Computed values

We ran r2SCAN on HSE06 geometries on the point defect Ni_{Al} in wurtzite aluminum nitride (charge 0, spin 3/2, about C3v symmetry, nucleus: Al with 4 N at 1.88 to 1.90 Å, 3.08 Å from the atom with the most spin, mean of 3 alike) (remark: the isotropic part lacks core polarization) and found that its isotropic ²⁷Al hyperfine coupling a is -0.22 MHz and its axial ²⁷Al hyperfine coupling b (A∥ = a + 2b) is 0.62 MHz.

We ran r²SCAN on an In atom (neighbours O at 2.09, 2.12, 2.13, 2.16 and 2.34 Å; nearest metal Ga at 3.06 Å; 4.86 Å from the defect) at an O vacancy holding one H (charge 0; as H on metal; the missing O was bonded to 1 In, 1 Ga and 1 Zn; nearest metals Zn at 1.7 Å, Ga at 2.0 Å, In at 2.6 Å, Ga at 3.1 Å and Ga at 3.3 Å) in amorphous indium gallium zinc oxide with an atomic ratio of In:Ga:Zn = 1:2:1 (remark: a learned potential made the glass; it may ionize in a larger cell; this form is never the stable one in HSE06) and found that its net s spin on the atom (in its PAW sphere) is 0.009 electrons, its net p spin on the atom (in its PAW sphere) is 0.001 electrons and its net d spin on the atom (in its PAW sphere) is 0.000 electrons.

We ran r2SCAN+rVV10 on a SnSiSSe monolayer of the SnS structure type whose top side carries Si and Se and whose bottom side carries Sn and S (polar shift rotated to zigzag, polar-phase lattice parameters) (remark: not checked against measurements; the gap closes away from the polar form, so it's sensitive to the k-mesh) and found that its energy relative to the polar form is 599.97 meV per 4-atom cell.

We ran PBEsol ΔSCF on r2SCAN+rVV10 geometries on a C atom (bonded to N and 3 C; one of 2 alike) of intact adsorbed W(NtBu)2(NMe2)2 on bare MgO(100) (coverage 0.57 per nm²) (remark: its lab check passed, but had no case like this) and found that its core-level C 1s binding energy (from the vacuum level of the adsorbate-free surface, calibrated to one measured line) is 290.82 eV.

When an O atom (in CH3AlClO3; bonded to O and C; accepting an H bond from O) of the adsorbed product of the step O-AlMeCl* + O3 → O-AlCl(CH2-OOOH)* (earlier: AlMe2Cl monomer binds at O-H and loses Me as CH4) on α-cristobalite SiO2(101) with 4.9 single silanols per nm² (coverage 0.61 per nm²) is calculated with HSE06 ΔSCF on r2SCAN+rVV10 geometries (remark: not checked against measurements; the product may have lower forms), the core-level O 1s binding-energy shift (relative to O bonded to O in gaseous O3) is -1.77 eV.

We ran harmonic transition-state theory on optB88-vdW//rev-vdW-DF2 on the reaction Co(CH3CH(CH3)NCHCNCH(CH3)CH3)* → Co* + CH3CH(CH3)NCHCNCH(CH3)CH3* on Co/Si-terminated CoSi(100) precovered with 12.8 Si per nm² (1.56 nm² cell) (remark: the same calculation in rev-vdW-DF2 missed its lab check on clean surfaces' barriers; the surface itself rearranges; the layer rearranges into a higher form than its reference, and a lower one may exist; the path may rise further; only an estimate, as no saddle converged) and found that its log10 of the backward rate constant in s⁻¹ (300 °C, per site at unit coverages) is 1.2.

We ran ωB97M-V/SMD//B3LYP-D4 on the aqueous cleavage of the Ge-Si bond of Ge(OH)3-SiH3 (a cluster model of SiGe) by water (helped by H3PO4) (3 further explicit waters, etchant at 1 mol/L, an alternative to the lowest path found, associative path) (remark: this method missed its lab check; ωB97M-V's barriers for Ge and SiGe are far above those from measured etch rates) and found that its Gibbs energy barrier at 25 °C (largest rise from the reactants or any minimum reached first) is 183.8 kJ/mol.

When one CO molecule in non-crystalline GeS2 (static, min.-energy site, 1 cell, d(center–nearest atom) = 3.73 Å in pristine glass, min. contact d(O···S) = 3.42 Å) is calculated with r2SCAN+rVV10 (remark: a learned potential made the glass), the harmonic wavenumber of the guest with the glass held still (highest mode) is 2180 cm-1, the harmonic wavenumber of the guest with the glass held still (2nd highest mode) is 100 cm-1, the harmonic wavenumber of the guest with the glass held still (3rd highest mode) is 90 cm-1, the harmonic wavenumber of the guest with the glass held still (4th highest mode) is 60 cm-1 and the harmonic wavenumber of the guest with the glass held still (5th highest mode) is 60 cm-1.

We ran r2SCAN with HSE06 band edges on the point defect Re_{Zr} in ordered Hf0.5Zr0.5O2 [Cmmm] (Δμi = 0 for all elements, relative to the elemental phases) (remark: not checked against measurements) and found that its formation energy with Fermi level in mid gap is 6.98 eV and its most stable charge with Fermi level in mid gap is 0.00 e.

We ran r²SCAN on a normal Si–O bond near the interface of SiO2 on Si0.75Ge0.25(001) with its lattice strained to that of Si (0.6 Å into the Si0.75Ge0.25 from interface 1, total charge 0, reaction: Si-O + NH3 → Si-NH2 + H-O) (remark: one path at one site in one model; the bonds that change differ from those named; not checked against measurements) and found that its energy of the initial state relative to the neutral site alone and NH3 in the gas is 0.30 eV, its energy of the transition state relative to the neutral site alone and NH3 in the gas is 2.15 eV and its energy of the final state relative to the neutral site alone and NH3 in the gas is 1.91 eV.

We ran optB88-vdW//rev-vdW-DF2 on the bond-breaking step CH3CH2I* → C2H5* + iodine adatom on ruthenium (0001) with a preadsorbed CO density of 9.8 nm⁻² (A = 1.02 nm²) (remark: the same calculation in rev-vdW-DF2 missed its lab check on clean surfaces' barriers) and found that its activation barrier from the adsorbed reactant is 0.71 eV, its reverse activation barrier from the separately adsorbed products is 1.31 eV and its energy of the transition state less that on the clean surface, both relative to the gas is 0.62 eV.

When the band of the bend of OH bonded to three La (the highest in wavenumber of 4 such; one mode per cell) at the reacting site before the step O-H* + O-HfCl3* → (O)2HfCl2* + HCl (earlier: HfCl4 binds at O-H and loses Cl as HCl) on hydroxylated hexagonal La2O3(0001) at a coverage of 10.0 OH per nm² (simulation cell of 1.2 nm²) is calculated with PBEsol (remark: not checked against measurements; one of several forms of this termination), the infrared intensity (per cell, field normal to the surface) is 0.2 km/mol.